Computed values

Sc2RhSi2 [P4/mbm] by DFT-r2SCAN → Sc 3d contribution to N(EF) in states per eV per Sc atom 0.89, Rh 4d contribution to N(EF) in states per eV per Rh atom 0.36, Si 3p contribution to N(EF) in states per eV per Si atom 0.14
CuAg5 [C2/m] by DFT-r2SCAN → Cu 3d contribution to N(EF) in states per eV per Cu atom 0.080, Ag 4d contribution to N(EF) in states per eV per Ag atom 0.040
hexagonal ZrRuAs by DFT-r2SCAN → Zr 4d contribution to N(EF) in states per eV per Zr atom 1.02, Ru 4d contribution to N(EF) in states per eV per Ru atom 1.01, As 4s contribution to N(EF) in states per eV per As atom 0.028, As 4p contribution to N(EF) in states per eV per As atom 0.20
ScMn3C2 [Amm2] by DFT-r2SCAN → Sc 3d contribution to N(EF) in states per eV per Sc atom 0.56, Mn 3d contribution to N(EF) in states per eV per Mn atom 0.68, C 2p contribution to N(EF) in states per eV per C atom 0.16
PbCuOsO5 [C2/c] by r2SCAN+U → Pb 6s contribution to N(EF) in states per eV per Pb atom 0.012, Pb 6p contribution to N(EF) in states per eV per Pb atom 0.023, Cu 3d contribution to N(EF) in states per eV per Cu atom 0.035, Os 5d contribution to N(EF) in states per eV per Os atom 0.20, O 2p contribution to N(EF) in states per eV per O atom 0.039
MoNi2Rh [Pmmn] by DFT-r2SCAN → Mo 4d contribution to N(EF) in states per eV per Mo atom 1.10, Ni 3d contribution to N(EF) in states per eV per Ni atom 0.75, Rh 4d contribution to N(EF) in states per eV per Rh atom 0.69
AgTi2Te4 [P-1] by r2SCAN+rVV10 → Ag 4d contribution to N(EF) in states per eV per Ag atom 0.038, Ti 3d contribution to N(EF) in states per eV per Ti atom 0.32, Te 5s contribution to N(EF) in states per eV per Te atom 0.003, Te 5p contribution to N(EF) in states per eV per Te atom 0.12
ScTiNiSi2 [C2/m] by DFT-r2SCAN → Sc 3d contribution to N(EF) in states per eV per Sc atom 0.44, Ti 3d contribution to N(EF) in states per eV per Ti atom 0.90, Ni 3d contribution to N(EF) in states per eV per Ni atom 0.43, Si 3p contribution to N(EF) in states per eV per Si atom 0.18
HfZr2Rh2CuAl3 [Amm2] by DFT-r2SCAN → Hf 5d contribution to N(EF) in states per eV per Hf atom 0.33, Zr 4d contribution to N(EF) in states per eV per Zr atom 0.39, Rh 4d contribution to N(EF) in states per eV per Rh atom 0.29, Cu 3d contribution to N(EF) in states per eV per Cu atom 0.045, Al 3p contribution to N(EF) in states per eV per Al atom 0.14
Ti8MnGa2 [Immm] by DFT-r2SCAN → Ti 3d contribution to N(EF) in states per eV per Ti atom 0.68, Mn 3d contribution to N(EF) in states per eV per Mn atom 0.26, Ga 4s contribution to N(EF) in states per eV per Ga atom 0.006, Ga 4p contribution to N(EF) in states per eV per Ga atom 0.13
MgPd2Pt5 [I4/mmm] by DFT-r2SCAN → Pd 4d contribution to N(EF) in states per eV per Pd atom 0.94, Pt 5d contribution to N(EF) in states per eV per Pt atom 0.86
HfZrAl [P63/mmc] by DFT-r2SCAN → Hf 5d contribution to N(EF) in states per eV per Hf atom 0.95, Zr 4d contribution to N(EF) in states per eV per Zr atom 1.24, Al 3p contribution to N(EF) in states per eV per Al atom 0.21
RbMo3Te3 [P6_3/m] by r2SCAN+rVV10 → Mo 4d contribution to N(EF) in states per eV per Mo atom 0.23, Te 5s contribution to N(EF) in states per eV per Te atom 0.001, Te 5p contribution to N(EF) in states per eV per Te atom 0.043
GdIn [Pmmm] by DFT-r2SCAN → Gd 5d contribution to N(EF) in states per eV per Gd atom 0.72, Gd 4f contribution to N(EF) in states per eV per Gd atom 0.043, In 5s contribution to N(EF) in states per eV per In atom 0.043, In 5p contribution to N(EF) in states per eV per In atom 0.27
Sc3HfZn2 [P4/mmm] by DFT-r2SCAN → Sc 3d contribution to N(EF) in states per eV per Sc atom 0.95, Hf 5d contribution to N(EF) in states per eV per Hf atom 1.18, Zn 3d contribution to N(EF) in states per eV per Zn atom 0.014
Ca3PtN [Pnma] by DFT-r2SCAN → Ca 3d contribution to N(EF) in states per eV per Ca atom 0.41, Pt 5d contribution to N(EF) in states per eV per Pt atom 0.065, N 2p contribution to N(EF) in states per eV per N atom 0.26
Ni2GeS3 [Cc] by DFT-r2SCAN → Ni 3d contribution to N(EF) in states per eV per Ni atom 1.17, Ge 4s contribution to N(EF) in states per eV per Ge atom 0.042, Ge 4p contribution to N(EF) in states per eV per Ge atom 0.11, S 3p contribution to N(EF) in states per eV per S atom 0.32
EuRuB [P4/nmm] by r2SCAN+rVV10 → Eu 5d contribution to N(EF) in states per eV per Eu atom 0.37, Eu 4f contribution to N(EF) in states per eV per Eu atom 0.57, Ru 4d contribution to N(EF) in states per eV per Ru atom 0.72, B 2p contribution to N(EF) in states per eV per B atom 0.16
ZnMn3N2 [P6_3/mmc] by DFT-r2SCAN → Zn 3d contribution to N(EF) in states per eV per Zn atom 0.008, Mn 3d contribution to N(EF) in states per eV per Mn atom 0.39, N 2p contribution to N(EF) in states per eV per N atom 0.15
La2AgAuGe2 [P-6m2] by DFT-r2SCAN → La 5d contribution to N(EF) in states per eV per La atom 0.32, La 4f contribution to N(EF) in states per eV per La atom 0.018, Ag 4d contribution to N(EF) in states per eV per Ag atom 0.025, Au 5d contribution to N(EF) in states per eV per Au atom 0.026, Ge 4s contribution to N(EF) in states per eV per Ge atom 0.003, Ge 4p contribution to N(EF) in states per eV per Ge atom 0.053
Ba3PtP [P2_1/c] by r2SCAN+rVV10 → Ba 5d contribution to N(EF) in states per eV per Ba atom 0.43, Pt 5d contribution to N(EF) in states per eV per Pt atom 0.063, P 3p contribution to N(EF) in states per eV per P atom 0.20
FeRh6Pd [P4/mmm] by DFT-r2SCAN → Fe 3d contribution to N(EF) in states per eV per Fe atom 0.42, Rh 4d contribution to N(EF) in states per eV per Rh atom 1.36, Pd 4d contribution to N(EF) in states per eV per Pd atom 1.21
Ba2YPd4Sn3 [P-4m2] by DFT-r2SCAN → Ba 5d contribution to N(EF) in states per eV per Ba atom 0.55, Y 4d contribution to N(EF) in states per eV per Y atom 0.59, Pd 4d contribution to N(EF) in states per eV per Pd atom 0.22, Sn 5s contribution to N(EF) in states per eV per Sn atom 0.040, Sn 5p contribution to N(EF) in states per eV per Sn atom 0.66
Ca2CuGa3 [Pmm2] by DFT-r2SCAN → Ca 3d contribution to N(EF) in states per eV per Ca atom 0.34, Cu 3d contribution to N(EF) in states per eV per Cu atom 0.10, Ga 4s contribution to N(EF) in states per eV per Ga atom 0.021, Ga 4p contribution to N(EF) in states per eV per Ga atom 0.47
ScCoAl [Amm2] by DFT-r2SCAN → Sc 3d contribution to N(EF) in states per eV per Sc atom 0.63, Co 3d contribution to N(EF) in states per eV per Co atom 0.66, Al 3p contribution to N(EF) in states per eV per Al atom 0.27
Ca2LaSnO [P4/mmm] by DFT-r2SCAN → Ca 3d contribution to N(EF) in states per eV per Ca atom 0.51, La 5d contribution to N(EF) in states per eV per La atom 1.43, La 4f contribution to N(EF) in states per eV per La atom 0.10, Sn 5s contribution to N(EF) in states per eV per Sn atom 0.009, Sn 5p contribution to N(EF) in states per eV per Sn atom 0.11, O 2p contribution to N(EF) in states per eV per O atom 0.058
La3Tl2Sn5 [Cmmm] by DFT-r2SCAN → La 5d contribution to N(EF) in states per eV per La atom 0.53, La 4f contribution to N(EF) in states per eV per La atom 0.14, Tl 6s contribution to N(EF) in states per eV per Tl atom 0.071, Tl 6p contribution to N(EF) in states per eV per Tl atom 0.38, Sn 5s contribution to N(EF) in states per eV per Sn atom 0.061, Sn 5p contribution to N(EF) in states per eV per Sn atom 0.45
CrNi3P4 [Pm] by DFT-r2SCAN → Cr 3d contribution to N(EF) in states per eV per Cr atom 0.66, Ni 3d contribution to N(EF) in states per eV per Ni atom 0.34, P 3p contribution to N(EF) in states per eV per P atom 0.20
YZn10Al2 [Fmmm] by DFT-r2SCAN → Y 4d contribution to N(EF) in states per eV per Y atom 0.57, Zn 3d contribution to N(EF) in states per eV per Zn atom 0.007, Al 3p contribution to N(EF) in states per eV per Al atom 0.21
Hf3NiBe2Al3 [P-62m] by DFT-r2SCAN → Hf 5d contribution to N(EF) in states per eV per Hf atom 0.51, Ni 3d contribution to N(EF) in states per eV per Ni atom 0.25, Al 3p contribution to N(EF) in states per eV per Al atom 0.16
LaCu4 [I-4m2] by DFT-r2SCAN → La 5d contribution to N(EF) in states per eV per La atom 0.97, La 4f contribution to N(EF) in states per eV per La atom 0.086, Cu 3d contribution to N(EF) in states per eV per Cu atom 0.086
Fe2Co [Cmcm] by DFT-r2SCAN → Fe 3d contribution to N(EF) in states per eV per Fe atom 0.32, Co 3d contribution to N(EF) in states per eV per Co atom 0.14